Simulation summary

Q: What does GGA-PBEsol give for Eu<sub>3</sub>SnZnTe<sub>5</sub> in R3m, #160?
A: The volume is 30.5 Å³ per atom.

Q: What does B3PW91 give for C<sub>12</sub>H<sub>12</sub>N<sub>2</sub>Te<sub>2</sub> in P-1, #2 (P = 1.5 GPa)?
A: The theoretical smallest direct gap is 2.514 eV.

Q: What does MACE-MPA-0 (machine-learned potential) give for MnNi5P in P4/mmm (remark: without LO-TO splitting)?
A: The top optical phonon is 377 cm⁻¹.

Q: What does r²SCAN+rVV10 give for SnGeSeTe in R3m?
A: The energy of formation is -0.21 eV per atom.

Q: What does HSE give for spinel ZnGa<sub>2</sub>O<sub>4</sub> (+0.5% biaxial strain parallel to (001)) (remark: doubtful)?
A: The hole mass (harmonic mean over directions) is 1.490 m_e.

Q: What does MGGAC give for Sr2Pt4Ga3Al in P-4m2?
A: The density of states within about 0.2 eV of the Fermi level is 0.489 states/eV per atom.

Task: estimate the GW (G0W0 from HSE06) result for ScGa<sub>3</sub>C<sub>3</sub> in P6<sub>3</sub>/mmc, #194.
Answer: theoretical smallest direct gap 2.625 eV

Q: What does GGA-PBEsol give for Ca<sub>2</sub>NCl in R-3m, #166?
A: The lattice constant a is 3.618 Å, the lattice constant c is 19.61 Å, the density is 2.904 g/cm³, the mean distance to the nearest neighbour is 2.546 Å, the shortest distance from Cl to its first shell of neighbours is 2.924 Å and the longest distance from Cl to its first shell of neighbours is 2.924 Å.
In experiments on it, a = 3.666, c = 19.711 Å.